Calculated properties

According to HSE06 on r2SCAN geometries, Te-substituted AlAs (F-43m, As-site dopant fraction 6.25%, dopant concentration 1.4×10²¹ cm⁻³) (neutral dopants in a periodic supercell, undoped r2SCAN lattice parameters, without SOC) (remark: not checked against measurements) has a shift on doping of the lowest level into which the conduction band edge splits of -0.367 eV, a spectral weight of the lowest level into which the conduction band edge splits of 33 %, a shift on doping of the second-lowest level into which the conduction band edge splits of -0.015 eV and a spectral weight of the second-lowest level into which the conduction band edge splits of 67 %. According to RPBE//r2SCAN+rVV10, the removal of one surface atom as GaF3(g) on HF/hydroxylated β-Ga2O3(010) (HF coverage 5.8 nm⁻², initial terminal OH 5.8 nm⁻², initial bridging OH 5.8 nm⁻²) (simulation cell with a 1.37 nm² cross-section parallel to the surface) (remark: not checked against measurements; an upper bound; the starting surface has a lower form) has a removal energy (at the easiest site found, with any ligands taken from the surface) of 2.54 eV. According to DFT-r2SCAN, the Be_Mg defect in rutile MgF2 (P4_2/mnm) has a Bader charge of the Be atom (defect charge 0) of 1.82 e. At the PBEsol on HSE06 geometries level, the (Si_Zn + Ag_Zn) complex in wurtzite ZnO (charge +2, spin 1/2, about C1 symmetry, nucleus: Ag with 3 O at 2.06 to 2.13 Å, part of the defect and with the most spin) (remark: transition-metal guests' couplings missed their lab check; the orbital term is left out, and may be large) shows an isotropic ¹⁰⁷Ag hyperfine coupling a of 23.1 MHz and an axial ¹⁰⁷Ag hyperfine coupling b (A∥ = a + 2b) of 20.1 MHz. At the optB88-vdW//rev-vdW-DF2 level, the reaction Rh(cod)(Cp)* → Rh(cyclo[CCH2CH2CHCHCH2CH2CH])(Cp)* + H* on Rh(211) precovered with 7.9 NH per nm² (1.78 nm² cell, cod: 1,5-cyclooctadiene) (remark: the same calculation in rev-vdW-DF2 missed its lab check on clean surfaces' barriers; it binds differently on the clean surface) shows an energy of the transition state less that on the clean surface, both relative to the gas of 2.86 eV. At the r2SCAN+rVV10 level, PH3 adsorbed on diamond(111), with one H on each top C atom (coverage 1.14 per nm², intact) shows a shortest nonbonded distance from adsorbate P to surface H of 2.79 Å and a largest change in P-H bond length on adsorption of 0.002 Å. At the r2SCAN+rVV10 level, the band of the C-H stretch of CH3 bonded to C (the highest in wavenumber of 3 such; 2 modes per cell) at the reacting site after the step Cu(acac)2 → Cu(acac)* + acac* on uncovered (0001) face of ruthenium (cell covering 1.0 square nanometres) (remark: such values missed their lab check in r2SCAN+rVV10; the product may have lower forms) shows a harmonic wavenumber of the band's lowest mode of 2986 cm-1 and a harmonic wavenumber of the band's highest mode of 2997 cm-1. At the r2SCAN+rVV10 on rev-vdW-DF2 geometries level, an ordered monolayer of the sulfonic acid C12H26O3S (R-SO3H → RSO3* + ½ H2, R = dodecyl) on clean Ag(111) single-crystal surface (Γ = 3.47 molecules nm⁻², 1/cell) (remark: not checked against measurements) shows a reaction energy per molecule (from the uncoated surface and the gas, negative if favourable) of -1.98 eV and a work function of the uncoated surface of 4.56 eV. According to binary-encounter-Bethe (BEB) theory on G0W0 levels//ωB97X-D3(BJ), gaseous CoMe(CO) (name: carbonyl(methyl)cobalt) (remark: not checked against measurements) has an electron-impact ionization rate coefficient (Maxwellian electrons, kT = 2 eV) of 4.2e-16 m³/s, an electron-impact ionization rate coefficient (Maxwellian electrons, kT = 3 eV) of 2.8e-15 m³/s, an electron-impact ionization rate coefficient (Maxwellian electrons, kT = 5 eV) of 1.6e-14 m³/s and an electron-impact ionization rate coefficient (Maxwellian electrons, kT = 10 eV) of 7.4e-14 m³/s. At the BEEF-vdW on rev-vdW-DF2 geometries level, an ordered monolayer of the amine C10H6F17N (R-NH2 → RNH2*, R = 1H,1H,2H,2H-perfluorodecyl) on bare Co(0001) (3.17 molecules per nm², 1 per cell) (remark: not checked against measurements; uncertain by about 0.2 μB) shows a change in the ferromagnetic slab's spin moment on coating of -0.3 μB per molecule. At the r2SCAN ΔSCF on r2SCAN+rVV10 geometries level, a surface Hf atom (bonded to 6 O, and to N of the adsorbate; 3.2 Å below the adsorbate-free surface's top heavy atom) beside intact adsorbed tBuNH2 on HfO2 (amorphous, 6.7 surface OH per nm²) (adsorption density 0.84 nm⁻²) (remark: its lab check passed, but had no case like this; one small patch, and a learned potential made the glass; less sure for a transition metal in a compound) shows a core-level Hf 4f7/2 binding-energy shift (relative to the substrate's own line) of 0.21 eV, an initial-state part of the Hf 4f7/2 shift (relative to the substrate's own line) of 0.16 eV and a final-state (screening) part of the Hf 4f7/2 shift (relative to the substrate's own line) of 0.05 eV. At the one-shot HSE06 on r2SCAN+rVV10 orbitals and geometries level, a free-standing (011) film of 12 cation layers cut from polar orthorhombic (Pca21) ZrO2 (polar axis c, bare) (remark: this method missed its lab check; it may have no barrier to the lower form; only metastable; the k-mesh can miss a band edge) shows an ionisation energy (from the bulk band edge, polarization's positive face) of 6.06 eV and an ionisation energy (from the bulk band edge, polarization's negative face) of 8.38 eV. According to r2SCAN ΔSCF on r2SCAN+rVV10 geometries, an O atom (in a molecule with no bond to the surface; bonded to C; accepting an H bond from N) of intact adsorbed acetic acid on amorphous Si3N4 with 4.3 NH2 and 4.3 NH per nm² (coverage 0.86 per nm²) (remark: not checked against measurements; one small patch, and a learned potential made the glass; the surface is metastable, as it has a lower form) has a core-level O 1s binding-energy shift (relative to O bonded to C in gaseous AcOH) of -2.27 eV, an initial-state part of the O 1s shift (relative to O bonded to C in gaseous AcOH) of -0.83 eV and a final-state (screening) part of the O 1s shift (relative to O bonded to C in gaseous AcOH) of -1.44 eV. At the optB88-vdW//rev-vdW-DF2 level, the surface reaction CH3CH2OH(ads) → CH2CH2OH(ads) + H(ads) on Cp-covered Ir(111) (1.9 Cp nm⁻²) (1.61 nm² of surface per periodic cell) (remark: not checked against measurements; the layer has a lower arrangement that the search missed) shows a reaction energy (each species adsorbed separately) of -0.08 eV. According to HSE06 on r2SCAN+rVV10 geometries, a vdW bilayer of GaSe with zero twist angle and AbbA BccB stacking (2 GPa pressure applied perpendicular to the layers, first letter is the lowest site, anion sites in capitals) (remark: not checked against measurements) has a calculated band gap of 2.30 eV. According to HISS + one-dimensional multiphonon theory with HSE06 coupling, S on O's site next to interstitial Li in α-quartz SiO2 (P3221) (net spin 0 μB at charge +1 and 1 μB at charge 0) (remark: one charge is never the lowest (negative U); the pair isn't bound at some charges; one vibration describes it poorly; from an extrapolated curve; other routes probably dominate; such values missed their lab check badly, and real capture can be far faster) has a direct multiphonon capture cross-section at 300 K (electron capture at charge +1) of 1e-24 cm². According to r2SCAN+rVV10, an antipolar o-Hf0.5Zr0.5O2 (211) film (Pbca, freestanding, 5 cation layers thick) (layered order with alternate Hf and Zr planes, 10.0 × 5.2 × 5.1 Å reference cell for indices, +1.5% biaxial lattice strain, no surface passivation) (remark: not checked against measurements; it may have no barrier to the lower form; only metastable; the k-mesh can miss a band edge) has an ionisation energy (face with the higher vacuum level) of 6.99 eV, an ionisation energy (face with the lower vacuum level) of 6.95 eV, an electron affinity (face with the higher vacuum level) of 2.93 eV, an electron affinity (face with the lower vacuum level) of 2.88 eV and a calculated band gap (counting any surface states) of 4.06 eV. According to r2SCAN+rVV10, the reaction SiCl4(g) → SiCl3* + Cl* (dissociative adsorption; SiCl3 goes to the Ge rest atom and Cl to the Ge adatom) at an adatom and the nearest rest atom (bare Ge and bare Ge) on clean Ge(111)-2x2, adatom model (cell cross-section 1.66 nm² parallel to the surface) (remark: not checked against measurements) has an adsorption energy before reaction (negative if bound) of -0.48 eV and a reaction energy (from the separated reactants to the product) of -1.27 eV. According to PBEsol on r2SCAN+rVV10 geometries, a short-circuited TiN(001)/PbZr0.5Ti0.5O3(001)/TiN(001) heterostructure with PbZr0.5Ti0.5O3 in the tetragonal P4mm phase (17 cation planes thick, ending in PbO, ordered alloy, rock-salt TiN strained to fit the film, abrupt single-domain model) (remark: the same calculation in r2SCAN+rVV10 missed its lab check; the electrode is strained by up to 5.5%; sensitive to spin; a band edge is near the Fermi level in r2SCAN+rVV10, so carriers may spill into the film; electrons in the film probably pin an interface's barrier; includes any change in the interface's bonding) has a change in the electron barrier on polarization switching (pointing away from the electrode minus toward it) of -0.43 eV. According to HSE06 on r2SCAN geometries, a Ga atom (bonded to 4 O; 3.47 Å from the defect) at an O vacancy holding one H (charge +1; as H on metal; the missing O was bonded to 1 Ga and 2 Zn; nearest metals Ga at 1.7 Å, Zn at 2.0 Å, Zn at 2.1 Å, Ga at 3.0 Å and Zn at 3.4 Å) in amorphous ternary oxide containing gallium and zinc in a mole ratio of 1 to 2 (remark: such values missed their lab check; a learned potential made the glass) has a quadrupole coupling C_Q of ⁷¹Ga of 8.9 MHz. At the PBEsol on HSE06 geometries level, the (Si_i + Bi_Si) complex in diamond cubic Si (Fd-3m) (charge 0, spin 1/2, about Cs symmetry, nucleus: Si with 4 Si at 2.33 to 2.37 Å, 5.27 Å from the atom with the most spin, mean of 2 alike) (remark: the isotropic part lacks core polarization) shows an isotropic ²⁹Si hyperfine coupling a of -22.7 MHz and an axial ²⁹Si hyperfine coupling b (A∥ = a + 2b) of -1.20 MHz. At the r2SCAN+rVV10 level, hexafluoroacetylacetone (enol) adsorbed on bare GaAs(110) (coverage 0.74 per nm², intact) shows a net Bader charge on the adsorbate of -0.98 e and a vacuum level shift on adsorption of 0.51 eV. At the DFT-r2SCAN level, the (H_i + Ti_Al) complex in w-AlN (N↑ − N↓ equivalent to 0 μB at q = +2 and 1 μB at q = +1, higher-lying local minimum at q = +2) (remark: one charge is never the lowest (negative U); the pair isn't bound at some charges; from an extrapolated curve; such barriers missed their lab check, and real ones can be far lower) shows a classical capture barrier from the configuration-coordinate curves (electron capture at charge +2) of 1.20 eV. At the rev-vdW-DF2 on r2SCAN+rVV10 geometries level, one Cd atom on free-standing monolayer 1H-MoTe2 with one Te vacancy in the upper face (remark: the same calculation in r2SCAN+rVV10 missed its lab check) shows a binding energy (at its deepest site, against the free atom, positive if bound) of 0.88 eV, an energy relative to the free atom (at the transition state for passing through) of 2.32 eV, an energy relative to an adatom on the pristine sheet (at its deepest site) of -0.71 eV and an energy relative to an adatom on the pristine sheet (at the transition state for passing through) of 2.49 eV.